With PBE+U, we obtain for HfPbBa₂O₆ [P4/mmm] (remark: doubtful) a me* of 0.23 m₀.

Calculations on CdLiF₃ [Pm3̄m] with r2SCAN yield a me* of 0.34 m₀.

Calculations on ordered WS₀.₇₅Se₁.₂₅ [P3m1] with LDA yield a me* of 0.40 m₀.

Calculations on W₂SSe₂Te [Cm] with optB88-vdW yield a me* of 0.52 m₀.

Calculations on TiZrHf₂O₈ [C222] (+3.6% (001) biaxial strain, out-of-plane dimension fixed) with PBEsol (remark: doubtful) yield a me* of 1.02 m₀.

With PBEsol, we obtain for AlIn₂P₂As [P3m1] a me* of 0.05 m₀.

Calculations on CuCl (cuprous chloride) [F4̄3m] (with the lattice vectors of CuBr) with GFN1-xTB (tight binding) yield a me* of 0.51 m₀. Experimentally, unstrained CuCl (F-43m) has an electron mass of 0.41 m_e.

With PBE+D3, we obtain for In₂GeSiO₇ [Cm] (biaxially strained by -3% in the (001) plane) a me* of 0.30 m₀.